DFT results

[BEEF-vdW] Er2SbSe in R-3m, lattice fixed to that of Sc2SbSe: magnetization M = 1.24 Bohr magnetons per atom